- B₄P₃N (space group No. 44): r²SCAN+rVV10 electron band mass 0.38 m_0
- Sc2BiSbSe4Te2 (space group Cm): r²SCAN-L (remark: doubtful) electron band mass 1.12 m_0